DFT results

Formula	Space group	Case	Functional	Result
Ba₅In₄Te₄S₇	Imm2	-	r2SCAN	highest principal lattice thermal conductivity (LTC) at 300 K from an r2SCAN phonon BTE calculation 1.94 W m-1 K-1
PbY₂Te₄	Pnma	temperature: 300	r2SCAN	highest principal lattice thermal conductivity (LTC) at 300 K from an r2SCAN phonon BTE calculation 1.07 W m-1 K-1; mean κ_lat at 300 K with no phonon–isotope scattering (r2SCAN phonon BTE) 0.79 W m-1 K-1; four-phonon contribution to the total scattering rate of heat-carrying phonons at 300 K (BTE, r2SCAN) 11.2 %; phonon mean free path at 50% cumulative lattice thermal conductivity at 300 K (BTE, r2SCAN) 30.5 nm; aa component of the lattice thermal conductivity tensor at 300 K (BTE with r2SCAN force constants) 0.72 W m-1 K-1; phonon thermal conductivity along b at 300 K from r²SCAN Boltzmann transport calculations 1.07 W m-1 K-1
ordered Cd₀.₂Zn₀.₈Se	I-4m2	-	r2SCAN	highest principal lattice thermal conductivity (LTC) at 300 K from an r2SCAN phonon BTE calculation 8.60 W m-1 K-1
PtGeSe	Pca2₁	-	r2SCAN	highest principal lattice thermal conductivity (LTC) at 300 K from an r2SCAN phonon BTE calculation 17.17 W m-1 K-1; r2SCAN isotope effect P = (κ_pure − κ_nat)/κ_nat on the lattice thermal conductivity at 300 K 3.2 %